formula, space group, system, theory, remark, result
CsCu3S2, P-3m1, -, GGA-PBE, -, hole effective mass m_h* harmonically averaged over directions 0.751 m0
Al4Mg3N8Zn3, C2, -3% [010] uniaxial strain, GGA-PBEsol, doubtful, hole effective mass m_h* harmonically averaged over directions 1.150 m0
GeO6SnZn2, R3, -, GGA-PBE, -, hole effective mass m_h* harmonically averaged over directions 2.446 m0
SeTe2Zn3, C222, -, AM05, -, hole effective mass m_h* harmonically averaged over directions 0.197 m0
GaTe, -, "sheet, +1.5% biaxial strain in its plane", rev-vdW-DF2, -, hole effective mass m_h* harmonically averaged over directions 1.552 m0; strain energy 3.518 meV per atom; mean in-plane 2D stress (positive = tensile) 0.984 N/m
Al2GaN4Y, Pm, -, LDA, -, hole effective mass m_h* harmonically averaged over directions 2.349 m0
AlIn3N7Sc3, Cm, -, GGA-PBEsol, -, hole effective mass m_h* harmonically averaged over directions 0.725 m0
GeHfO8SiSn, I-4m2, -, mBJ, -, hole effective mass m_h* harmonically averaged over directions 2.857 m0
Ge2N4Si, I-42d, -, LAK, doubtful, hole effective mass m_h* harmonically averaged over directions 1.570 m0
AuCuGa2O4, P-6m2, -, PW91, -, hole effective mass m_h* harmonically averaged over directions 0.432 m0
mercuric sulfate, Pmn21, -, GGA-PBE, doubtful, hole effective mass m_h* harmonically averaged over directions 1.619 m0
HfO2PbS, P4/mmm, under 3 GPa pressure, optB86b-vdW, -, hole effective mass m_h* harmonically averaged over directions 0.289 m0
Ag2In4LiNaS8, C2, +4.5% (001) biaxial strain, r²SCAN, -, hole effective mass m_h* harmonically averaged over directions 0.591 m0; strain energy 21.32 meV per atom; mean in-plane stress σ_∥ (positive = tensile) 3.079 GPa
GeO8Si2Sn, Cmmm, +0.8% (001) biaxial strain, GGA-PBE, -, hole effective mass m_h* harmonically averaged over directions 1.415 m0; strain energy 1.271 meV per atom; mean in-plane stress σ_∥ (positive = tensile) 2.896 GPa
BrCsI5RbSi, Imm2, -, GLLB-SC, doubtful, hole effective mass m_h* harmonically averaged over directions 0.911 m0
sodium hydroxide, Pbcm, -0.75% (010) biaxial strain, GGA-PBEsol, doubtful, hole effective mass m_h* harmonically averaged over directions 1.348 m0
Ba2AlNbO6, P4/mmm, -, r²SCAN, doubtful, hole effective mass m_h* harmonically averaged over directions 1.387 m0
Bi2Te2Se, R3m, -, GLLB-SC, -, hole effective mass m_h* harmonically averaged over directions 0.119 m0
HfO9Sn2Sr3, Cmmm, -, r²SCAN, doubtful, hole effective mass m_h* harmonically averaged over directions 1.135 m0
ordered WS1.5Se0.5, -, "two-dimensional (2D) nanosheet, uniaxial Δa/a_0 = +1.5%, with a the shortest lattice vector", LDA, -, hole effective mass m_h* harmonically averaged over directions 0.420 m0; strain energy 2.673 meV per atom; 2D uniaxial stress σ (positive in tension) 2.086 N/m
NbO5Ta, P2/m, -, PBEsol+U, -, hole effective mass m_h* harmonically averaged over directions 1.702 m0
GaIn2N4Sc, P3m1, -1.2% (0001) biaxial strain, GLLB-SC, -, hole effective mass m_h* harmonically averaged over directions 0.714 m0
F5OSn2, C2/m, -, GGA-PBEsol, doubtful, hole effective mass m_h* harmonically averaged over directions 1.764 m0
GaAlP2, Pmc21, +2.25% shear strain between [010] and [001], GGA-PBE, -, hole effective mass m_h* harmonically averaged over directions 0.336 m0; strain energy 1.300 meV per atom; τ_shear 0.887 GPa